DFT results

Q: What does HSE06 give for Sc₄TiAl₃ [P4/mmm]?
A: The DOS near EF (about ±0.4 eV) is 0.374 states/eV per atom, the degree of spin polarisation around EF is -7.16 % and the largest local spin magnetic moment μ_spin is 2.031 μB.

Q: What does AM05 give for a neutral Ar interstitial (Arᵢ) in Sc₃NiAl₅ [P31m] (27-atom supercell, elemental reference states) (remark: doubtful: it includes the strain energy of another functional's geometry)?
A: The energy of formation is 6.20 eV.

Q: What does rMS-RPBEl give for the (101̄1) facet of HfCo₂P₂ [P3̄m1] (slab thickness = 13.9 Å)?
A: The DOS near EF (about ±0.2 eV) is 0.844 states/eV per atom.

Task: estimate the HSE06 result for the (11-20) surface of Nb3TiC2Ge2 [P3m1] (7.9 Å film) (remark: doubtful: it includes the strain energy of another functional's geometry).
Answer: surface energy σ 2.43 J/m2